DFT results

[LAK on r²SCAN geometries] a-InGaZnO4 (cooling rate 3 K/ps), Zn atom (bonded to 4 O at 1.98 to 2.01 Å), defect-free, quenched sample 8 (remark: such values missed their lab check; a learned potential made the glass): ⁶⁷Zn C_Q = -12.6 MHz